Crystal, System, Functional, Remark, "Zr 3d5/2 BE (vs. E_vac of the adsorbate-free surface, one-point calibration to experiment) [eV]"
clean monoclinic ZrO₂(1̄11) surface, "surface Zr atom (bonded to 5 O, and to F of the adsorbate; 1.4 Å below the adsorbate-free surface's top heavy atom) beside reacted XeF2 (split into Xe (on Zr) and 2 × F (on Zr)), adsorbed at an areal density of 0.75/nm²", PBEsol ΔSCF on r2SCAN+rVV10 geometries, "its lab check passed, but had no case like this; its calibration, in a metal, may not carry over; other products may be lower; less sure for a transition metal in a compound", 186.51